Calculated properties

Calculations on Sb3Ga2PAs4 (Imm2) with DFT (PBEsol) yield a DOS within ~0.2 eV of EF of 0.328 states/eV per atom.
With DFT (PBEsol), we obtain for tetragonal CaSc2Pd3 (P4/mmm) a DOS within ~0.2 eV of EF of 0.601 states/eV per atom, a GH of 30.46 GPa, a VRH Young's modulus of 82.13 GPa, an elastic stiffness coefficient c11 of 118.1 GPa, an elastic stiffness coefficient c12 of 84.38 GPa and an elastic stiffness coefficient c13 of 68.63 GPa.
With hybrid DFT (HSE06), we obtain for tetragonal CaCu3B (P4mm) a DOS within ~0.2 eV of EF of 0.177 states/eV per atom.
Calculations on orthorhombic Cr2Mn (Cmcm) with WC yield a DOS within ~0.2 eV of EF of 1.240 states/eV per atom.
Calculations on hexagonal NbS (P-6m2) with GAM yield a DOS within ~0.2 eV of EF of 0.661 states/eV per atom, an average band velocity magnitude at EF of 5.682 10⁵ m/s, an intraband plasma frequency ωp (isotropic average) of 6.360 eV, an in-plane Drude plasma frequency of 5.753 eV, an ωp ∥ c of 7.426 eV and a directionally averaged resistivity–mean free path product of 7.418 10⁻¹⁶ Ω m².
Calculations on tetragonal ordered W0.5Mo2.5Al (P-4m2) with hybrid DFT (HSE06) yield a DOS within ~0.2 eV of EF of 0.379 states/eV per atom.
Calculations on MgCu (Cmcm) with MS0 yield a DOS within ~0.2 eV of EF of 0.330 states/eV per atom and an average band velocity magnitude at EF of 9.575 10⁵ m/s.
Calculations on monoclinic ordered TiSi0.5Ge1.5 (C2) with DFT (r2SCAN) yield a DOS within ~0.2 eV of EF of 0.340 states/eV per atom, an intraband plasma frequency ωp (isotropic average) of 5.062 eV and a directionally averaged resistivity–mean free path product of 13.80 10⁻¹⁶ Ω m².
With DFT (PBEsol), we obtain for ZrTa2Ru (P4mm) a DOS within ~0.2 eV of EF of 0.723 states/eV per atom, an average band velocity magnitude at EF of 5.095 10⁵ m/s, a GH of 78.42 GPa, a VRH Young's modulus of 207.6 GPa, an elastic stiffness coefficient c11 of 298.3 GPa and an elastic stiffness coefficient c12 of 181.0 GPa.
Calculations on cubic ScRu2Ga (Fm-3m) with hybrid DFT (HSE06) yield a DOS within ~0.2 eV of EF of 0.812 states/eV per atom and an average band velocity magnitude at EF of 4.682 10⁵ m/s.
With PBEsol+SOC, we obtain for AgCuAl6 (P4/mmm) a DOS within ~0.2 eV of EF of 0.357 states/eV per atom.
Calculations on monoclinic Ag2Cu3Al2 (C2/m) (-3% uniaxial strain along [001]) with r2SCAN+SOC yield a DOS within ~0.2 eV of EF of 0.253 states/eV per atom, a strain energy per atom of 0.584 meV/atom and a uniaxial stress σ (positive in tension) of -0.618 GPa.
Calculations on VRu2Si (P4/mmm) with DFT (r2SCAN) yield a DOS within ~0.2 eV of EF of 0.669 states/eV per atom, an average band velocity magnitude at EF of 3.778 10⁵ m/s, an intraband plasma frequency ωp (isotropic average) of 5.056 eV, an in-plane Drude plasma frequency of 5.866 eV, an ωp ∥ c of 2.804 eV and a directionally averaged resistivity–mean free path product of 9.424 10⁻¹⁶ Ω m².
Calculations on rhombohedral AgTlSe2 (R-3m) with HISS yield a DOS within ~0.2 eV of EF of 0.292 states/eV per atom and an average band velocity magnitude at EF of 4.444 10⁵ m/s.
With MS2, we obtain for cubic Pd2AgZn (Fm-3m) (at 8 GPa) a DOS within ~0.2 eV of EF of 0.168 states/eV per atom and an average band velocity magnitude at EF of 10.32 10⁵ m/s.
Calculations on Si4GeSn3 (Pmm2) (+0.8% biaxial strain in the (010) plane) with vdW-DF3-opt1 yield a DOS within ~0.2 eV of EF of 0.042 states/eV per atom.
Calculations on cubic Zr3Te (Pm-3n) (on the lattice of Ti3Te) with SCAN+rVV10 yield a DOS within ~0.2 eV of EF of 1.091 states/eV per atom.
Calculations on Rh2CoAl4 (R-3m) with r2SCAN+rVV10 yield a DOS within ~0.2 eV of EF of 0.537 states/eV per atom.
With DFT (PBEsol), we obtain for rhombohedral Rh2PtCuAl4 (R-3m) a DOS within ~0.2 eV of EF of 0.272 states/eV per atom, a GH of 68.59 GPa, a VRH Young's modulus of 183.6 GPa, an elastic stiffness coefficient c11 of 311.6 GPa, an elastic stiffness coefficient c12 of 138.0 GPa and an elastic stiffness coefficient c13 of 118.2 GPa.
With HSE06+D3(BJ), we obtain for orthorhombic CrIrTe (Cmcm) a DOS within ~0.2 eV of EF of 0.224 states/eV per atom, a GH of 75.35 GPa, a VRH Young's modulus of 176.6 GPa and a polycrystalline Poisson's ratio ν (Hill average) of 0.172.
With WC, we obtain for tetragonal In2SbSe (P4/mmm) (on the lattice of In2SbTe) a DOS within ~0.2 eV of EF of 0.399 states/eV per atom and an average band velocity magnitude at EF of 8.592 10⁵ m/s.
Calculations on CsCl-type RhAl (+2% uniaxial strain along [110], other dimensions held) with v2-sregTM yield a DOS within ~0.2 eV of EF of 0.300 states/eV per atom and an average band velocity magnitude at EF of 5.267 10⁵ m/s.
With TM, we obtain for tetragonal Ti4CuAl3 (P4/mmm) a DOS within ~0.2 eV of EF of 0.803 states/eV per atom.
With SCAN+rVV10, we obtain for tetragonal SrHfNiAs2 (I-4m2) (on the lattice of SrTiNiAs2) a DOS within ~0.2 eV of EF of 0.089 states/eV per atom.